First-principles data

compound; symmetry; case; theory; surface energy per unit area [J m⁻²]
BaPb(110); #63; terminated by Ba over Pb; r2SCAN; 0.63